{"compound": "ZnAuAg2", "space_group": "Pmm2, no. 25", "method": "PET-OMat-S (machine-learned potential)", "remark": "without LO-TO splitting", "ω_max(Γ) [1/cm]": 173}
{"compound": "Pb2Bi2Te5", "space_group": "Cm", "method": "PET-MAD-S 1.6 (machine-learned potential)", "remark": "without LO-TO splitting", "ω_max(Γ) [1/cm]": 118}
{"compound": "Al4PAs3", "space_group": "P-43m", "system": "+2% uniaxial strain along [001], other dimensions held", "method": "DFT-PBEsol", "remark": "without LO-TO splitting", "ω_max(Γ) [1/cm]": 385}
{"compound": "ordered Ga0.5Al0.5P0.5Sb0.5", "space_group": "P3m1, no. 156", "method": "PET-MAD-S 1.6 (machine-learned potential)", "remark": "without LO-TO splitting", "ω_max(Γ) [1/cm]": 413}